HSE06 gives tetragonal Ba1 La2 Mg3 in P4/mmm, No. 123 a calculated bandgap of 0.00 eV.